{"formula": "amorphous InGaZnO4 (cooled at 270 K/ps)", "case": "O atom (bonded to 1 In, 1 Ga and 1 Zn; 3.77 Å from the defect) at an O vacancy holding one H (charge -1; as H on metal; the missing O was bonded to 2 In and 1 Zn; nearest metals In at 1.9 Å, In at 2.0 Å, In at 2.6 Å, Ga at 3.2 Å and Ga at 3.3 Å)", "xc": "r2SCAN", "remark": "such values missed their lab check; a learned potential made the glass; metals trap two of the electrons, and in HSE06 such forms are almost never as stable as charge +1; includes a lasting rearrangement of the glass", "¹⁷O NMR quadrupolar coupling parameter C_Q [MHz]": 4.98, "electric field gradient asymmetry parameter": 0.09}